DFT results

Q: What does LAK on r²SCAN geometries give for an In atom (bonded to 5 O; to 6 O without the defect; 2.66 Å from the defect) at an O vacancy holding one H (charge -1; as H on metal; the missing O was bonded to 3 In and 1 Ga; nearest metals Ga at 2.0 Å, Ga at 2.2 Å, In at 2.3 Å, In at 2.3 Å and In at 2.9 Å) in am-InGaZnO4 (remark: such values missed their lab check, which had only other elements; a learned potential made the glass; metals trap two of the electrons, and in HSE06 such forms are almost never as stable as charge +1; includes a lasting rearrangement of the glass)?
A: The ¹¹⁵In nuclear quadrupole coupling constant (C_Q) is 246 MHz.